Computed values

r2SCAN meta-GGA run on TeSnO₄ (P2₁3, no. 198) finished: electron effective mass = 0.96 electron masses
r2SCAN+D3(BJ) run on SiGeTe₂I₂ (P1̄, no. 2) finished: electron effective mass = 0.18 electron masses
TM run on YLuTi₂N₂O₄ (C2, no. 5) finished: electron effective mass = 0.78 electron masses
GGA-PBEsol run on BaHfAs₂O₈ (P3̄, no. 147) finished: electron effective mass = 0.50 electron masses
GGA-PBEsol run on RbKNaAs (F-43m) finished: electron effective mass = 0.08 electron masses
TASK run on MgSbSe₂Br (C2/m, no. 12) (remark: doubtful) finished: electron effective mass = 0.41 electron masses
r2SCAN+D3(BJ) run on HfTeH₂ (R3̄m, no. 166) (remark: doubtful: the gap is so narrow that the bands may be inverted) finished: electron effective mass = 0.41 electron masses
GGA-PBEsol run on SrZrSi₂O₇ (Cmcm, no. 63) (remark: doubtful) finished: electron effective mass = 1.29 electron masses
DFT-LDA run on KSbS₂ (P3̄m1, no. 164) finished: electron effective mass = 0.21 electron masses
GGA-PBEsol run on CsNO3 (R32) finished: electron effective mass = 1.67 electron masses
rVV10 run on Hf₂S₄BrCl₃ (P1, no. 1) (remark: doubtful) finished: electron effective mass = 2.72 electron masses
HLE16 run on strontium aluminum tantalate (I4/m, no. 87) finished: electron effective mass = 1.17 electron masses
GGA-PBEsol run on SnZn3SSe3 (Pmm2) finished: electron effective mass = 0.29 electron masses
rVV10 run on YZnPS (R3̄m, no. 166) finished: electron effective mass = 0.16 electron masses
r2SCAN+D3(BJ)-ATM run on CdHgZn2Se4 (R3m) finished: electron effective mass = 0.07 electron masses
r2SCAN meta-GGA run on NiGeO₃ (R3c, no. 161) (remark: not the ground state) finished: electron effective mass = 0.32 electron masses
GGA-PBEsol run on GdTeCl (P4/nmm, no. 129) (remark: doubtful: the gap is so narrow that the bands may be inverted) finished: electron effective mass = 0.62 electron masses
r2SCAN+D3(BJ)-ATM run on silver cadmium gallium selenide AgCdGaSe₃ (Cm, no. 8) finished: electron effective mass = 0.08 electron masses
r2SCAN+rVV10 run on LuHBr₂ (P6₃/mmc, no. 194) finished: electron effective mass = 0.78 electron masses
r2SCAN meta-GGA run on Bi₂STeSe (P2/m, no. 10) finished: electron effective mass = 0.14 electron masses
r2SCAN meta-GGA run on Ba2LaO3F (P4/nmm) finished: electron effective mass = 0.76 electron masses
EV93 run on copper indium aluminum oxide Cu₂InAlO₄ (C2/m, no. 12) finished: electron effective mass = 0.53 electron masses
mBJ run on MgZn₃S₂Te₂ (Amm2, no. 38) finished: electron effective mass = 0.26 electron masses
DFT-LDA run on lutetium bismuth vanadium oxide LuBiV₂O₈ (I4̄m2, no. 119) finished: electron effective mass = 1.34 electron masses